{"compound": "ordered Sr0.8Ca0.2S", "space_group": "I4/mmm", "method": "GGA-PBEsol", "remark": "without LO-TO splitting", "highest-frequency Γ mode without LO–TO splitting [cm^-1]": 288}
{"compound": "LuZrZnCd", "space_group": "I4/mmm", "method": "r²SCAN", "remark": "without LO-TO splitting", "highest-frequency Γ mode without LO–TO splitting [cm^-1]": 193}
{"compound": "LiCu3", "space_group": "Pmm2", "method": "GGA-PBEsol", "remark": "without LO-TO splitting", "highest-frequency Γ mode without LO–TO splitting [cm^-1]": 435}
{"compound": "ordered YInSe2.5S0.5", "space_group": "Cm", "system": "under uniaxial strain of -4.5% in the [001] direction, other dimensions fixed", "method": "PET-OMat-S+D3(BJ) (machine-learned potential)", "remark": "without LO-TO splitting", "highest-frequency Γ mode without LO–TO splitting [cm^-1]": 296}
{"compound": "Y3PS2", "space_group": "P-3m1", "method": "PET-OMat-S (machine-learned potential)", "remark": "without LO-TO splitting", "highest-frequency Γ mode without LO–TO splitting [cm^-1]": 297}
{"compound": "Sr3Au2Mg2P4", "space_group": "P-3m1", "system": "in the unit cell of Sr3Ag2Mg2P4", "method": "HSE", "remark": "without LO-TO splitting", "highest-frequency Γ mode without LO–TO splitting [cm^-1]": 345}
{"compound": "CaLaCu", "space_group": "Cmcm", "method": "MACE-MPA-0 (machine-learned potential)", "remark": "without LO-TO splitting", "highest-frequency Γ mode without LO–TO splitting [cm^-1]": 143}
{"compound": "In3AlNAs3", "space_group": "Cm", "method": "GGA-PBEsol", "remark": "without LO-TO splitting", "highest-frequency Γ mode without LO–TO splitting [cm^-1]": 465}
{"compound": "Cd2ZnSSe2", "space_group": "P3m1", "method": "PET-MAD-S 1.6 (machine-learned potential)", "remark": "without LO-TO splitting", "highest-frequency Γ mode without LO–TO splitting [cm^-1]": 322}
{"compound": "V2Sn", "space_group": "I4/mmm", "system": "biaxially strained by +2% in the (100) plane, cell otherwise fixed", "method": "GGA-PBEsol", "remark": "without LO-TO splitting", "highest-frequency Γ mode without LO–TO splitting [cm^-1]": 275}
{"compound": "PbYAgS2Se", "space_group": "Cmcm", "system": "in the unit cell of BaYAgS2Se", "method": "GGA-PBEsol", "remark": "without LO-TO splitting", "highest-frequency Γ mode without LO–TO splitting [cm^-1]": 259}
{"compound": "ordered Zr0.5Ti0.5Ge", "space_group": "P2/m", "method": "GGA-PBEsol", "remark": "without LO-TO splitting", "highest-frequency Γ mode without LO–TO splitting [cm^-1]": 275}